* freestanding (111)-oriented monoclinic ZrO₂ (P21/c) thin film with a thickness of 5 cation layers, H₂O coverage of 1 per 49 Å² on each side: r2SCAN+rVV10 (remark: not checked against measurements; sensitive to the arrangement of H; the k-mesh can miss a band edge) mean electron affinity χ of the two faces, referenced to the bulk conduction band minimum 2.91 eV
* freestanding (011)-oriented monoclinic Hf₀.₅Zr₀.₅O₂ (P21/c) thin film with a thickness of 3 cation layers, bare, with alternating planes of hafnium and zirconium: one-shot HSE06 on r2SCAN+rVV10 orbitals and geometries (remark: not checked against measurements; the k-mesh can miss a band edge) electron affinity from the bulk band edge for the surface with the higher vacuum level 2.47 eV, bulk-referenced electron affinity (lower-vacuum-level side) 1.73 eV
* unsupported 6-cation-layer HfO₂ (100) slab cleaved from the antipolar Pbca phase, Miller indices refer to a 10.0 × 5.2 × 5.0 Å cell, 1 O per 26 Å² cell on each surface replaced by 2 F each: HSE06 on r2SCAN+rVV10 geometries (remark: not checked against measurements; the k-mesh can miss a band edge) mean electron affinity χ of the two faces, referenced to the bulk conduction band minimum 3.97 eV